Simulation summary

formula & space group & functional & density of states within about 0.4 eV of the Fermi energy [states/eV per atom] \\
\hline
NiCoHfSi2 & #5 & DFT-PBE & 0.597 \\